DFT results

Fe3Al4Si (P4/mmm) was studied in GGA-PBEsol, where its crystallographic density D<sub>x</sub> equals 5.31 g/cm³, its E<sub>compound</sub> − E<sub>competing</sub> phases equals 36 meV atom⁻¹ and its density of states at the Fermi energy equals 0.22 per eV per atom. TiSiAs (P4/nmm) was studied in r²SCAN, where its crystallographic density D<sub>x</sub> equals 5.32 g/cm³, its E<sub>compound</sub> − E<sub>competing</sub> phases equals 50 meV atom⁻¹, its atomization energy per atom equals 4.73 eV atom⁻¹ and its density of states at the Fermi energy equals 0.35 per eV per atom. TlPb4LaSe6 (I41/amd) was studied in r²SCAN+rVV10, where its crystallographic density D<sub>x</sub> equals 7.69 g/cm³, its E<sub>compound</sub> − E<sub>competing</sub> phases equals 28 meV atom⁻¹ and its atomization energy per atom equals 3.90 eV atom⁻¹. RbPO3 (P21/c) was studied in r²SCAN+rVV10, where its crystallographic density D<sub>x</sub> equals 3.40 g/cm³, its E<sub>compound</sub> − E<sub>competing</sub> phases equals -83 meV atom⁻¹ and its atomization energy per atom equals 5.07 eV atom⁻¹. Within r²SCAN, Cu<sub>4</sub>ZnGa<sub>4</sub>Al<sub>3</sub> intermetallic (P-43m, No. 215) is found to have a crystallographic density D<sub>x</sub> of 6.05 g/cm³, an E<sub>compound</sub> − E<sub>competing</sub> phases of 15 meV atom⁻¹, an atomization energy per atom of 3.40 eV atom⁻¹ and a density of states at the Fermi energy of 0.26 per eV per atom. ZnGaAl intermetallic (P3m1, No. 156) was studied in GGA-PBEsol, where its crystallographic density D<sub>x</sub> equals 5.64 g/cm³ and its density of states at the Fermi energy equals 0.36 per eV per atom. Within r²SCAN+U, NiCl<sub>2</sub>O<sub>6</sub> (P2<sub>1</sub>/c, No. 14) is found to have a crystallographic density D<sub>x</sub> of 3.18 g/cm³ and an E<sub>compound</sub> − E<sub>competing</sub> phases of 61 meV atom⁻¹. Experimentally, TaS3 (P21/m) has a density of 6.2 g/cm³ (monoclinic, X-ray diffraction). monoclinic TaS<sub>3</sub> (P2<sub>1</sub>/m, No. 11) was studied in vdW-DF3-opt2, where its crystallographic density D<sub>x</sub> equals 6.16 g/cm³, its E<sub>compound</sub> − E<sub>competing</sub> phases equals 22 meV atom⁻¹ and its density of states at the Fermi energy equals 0.17 per eV per atom. CuPO<sub>3</sub> (P2<sub>1</sub>2<sub>1</sub>2<sub>1</sub>, No. 19) was studied in r²SCAN, where its crystallographic density D<sub>x</sub> equals 3.39 g/cm³, its E<sub>compound</sub> − E<sub>competing</sub> phases equals 77 meV atom⁻¹ and its atomization energy per atom equals 4.86 eV atom⁻¹. Cs2W3Mo3Te3Se3 (P-6) was studied in vdW-DF-cx, where its crystallographic density D<sub>x</sub> equals 7.51 g/cm³ and its E<sub>compound</sub> − E<sub>competing</sub> phases equals 27 meV atom⁻¹. Fe<sub>3</sub>Ni intermetallic (P4/mmm, No. 123) was studied in r²SCAN, where its crystallographic density D<sub>x</sub> equals 8.12 g/cm³, its E<sub>compound</sub> − E<sub>competing</sub> phases equals 43 meV atom⁻¹, its atomization energy per atom equals 4.68 eV atom⁻¹ and its density of states at the Fermi energy equals 0.64 per eV per atom. Within r²SCAN, the scandium indium sulfide Sc<sub>2</sub>InS<sub>4</sub> (C2/m, No. 12) is found to have a crystallographic density D<sub>x</sub> of 3.37 g/cm³ and an E<sub>compound</sub> − E<sub>competing</sub> phases of 35 meV atom⁻¹. As measured, Ti2MgO5 (Cmcm) has a density of 3.66 g/cm³ (theoretical full density). Within r²SCAN+U, pseudobrookite-type Ti<sub>2</sub>MgO<sub>5</sub> (non-spin-polarized) is found to have a crystallographic density D<sub>x</sub> of 3.64 g/cm³. the yttrium aluminum chromium oxide Y<sub>3</sub>Al<sub>3</sub>Cr<sub>2</sub>O<sub>12</sub> (Ia-3d, No. 230) was studied in r²SCAN+U, where its crystallographic density D<sub>x</sub> equals 4.78 g/cm³ and its E<sub>compound</sub> − E<sub>competing</sub> phases equals -6 meV atom⁻¹. TiN2 (P-6m2) was studied in r²SCAN, where its crystallographic density D<sub>x</sub> equals 4.31 g/cm³, its E<sub>compound</sub> − E<sub>competing</sub> phases equals 528 meV atom⁻¹, its atomization energy per atom equals 5.56 eV atom⁻¹ and its density of states at the Fermi energy equals 0.32 per eV per atom. Nb<sub>5</sub>C<sub>4</sub>N (P-6m2, No. 187) was studied in r²SCAN, where its crystallographic density D<sub>x</sub> equals 7.84 g/cm³, its E<sub>compound</sub> − E<sub>competing</sub> phases equals 20 meV atom⁻¹, its atomization energy per atom equals 7.50 eV atom⁻¹ and its density of states at the Fermi energy equals 0.27 per eV per atom. Within r²SCAN, the strontium platinum oxide SrPtO<sub>2</sub> (Pmmm, No. 47) is found to have a crystallographic density D<sub>x</sub> of 9.12 g/cm³, an E<sub>compound</sub> − E<sub>competing</sub> phases of 189 meV atom⁻¹ and an atomization energy per atom of 4.98 eV atom⁻¹. Measurements on Ta (Im-3m) find a cohesive energy of 783 kJ/mol, or 8.12 eV per atom (atomisation enthalpy). Measurements on Ta (cubic, Im-3m) find a density of 16.6 g/cm³. Within r²SCAN, Ta (P6/mmm) is found to have a crystallographic density D<sub>x</sub> of 16.11 g/cm³, an atomization energy per atom of 7.84 eV atom⁻¹ and a density of states at the Fermi energy of 0.858 per eV per atom. MgHf2N2S2 (R-3m) was studied in rev-vdW-DF2, where its crystallographic density D<sub>x</sub> equals 7.43 g/cm³ and its E<sub>compound</sub> − E<sub>competing</sub> phases equals 8 meV atom⁻¹. Experiment gives WP (MnP-type, Pnma) a density of 12.3 g/cm³. Within r²SCAN, the tungsten phosphide WP (P4<sub>2</sub>mc, No. 105) is found to have a crystallographic density D<sub>x</sub> of 12.35 g/cm³, an E<sub>compound</sub> − E<sub>competing</sub> phases of 11 meV atom⁻¹, an atomization energy per atom of 6.09 eV atom⁻¹ and a density of states at the Fermi energy of 0.30 per eV per atom. Within r²SCAN+rVV10, Ta9IrSb2 (I4/mmm) is found to have a crystallographic density D<sub>x</sub> of 16.09 g/cm³, an E<sub>compound</sub> − E<sub>competing</sub> phases of 260 meV atom⁻¹, an atomization energy per atom of 7.40 eV atom⁻¹ and a density of states at the Fermi energy of 0.45 per eV per atom. VRu intermetallic (Pmma, No. 51) was studied in r²SCAN, where its crystallographic density D<sub>x</sub> equals 9.40 g/cm³, its E<sub>compound</sub> − E<sub>competing</sub> phases equals 6 meV atom⁻¹, its atomization energy per atom equals 5.81 eV atom⁻¹ and its density of states at the Fermi energy equals 0.44 per eV per atom. Within r²SCAN, CuSc2Te4 (Fd-3m) is found to have a crystallographic density D<sub>x</sub> of 5.47 g/cm³, an E<sub>compound</sub> − E<sub>competing</sub> phases of 30 meV atom⁻¹, an atomization energy per atom of 4.03 eV atom⁻¹ and a density of states at the Fermi energy of 0.34 per eV per atom. Sc2Pd4SnGe (P4/mmm) was studied in GGA-PBEsol, where its crystallographic density D<sub>x</sub> equals 8.96 g/cm³, its E<sub>compound</sub> − E<sub>competing</sub> phases equals 34 meV atom⁻¹ and its density of states at the Fermi energy equals 0.44 per eV per atom.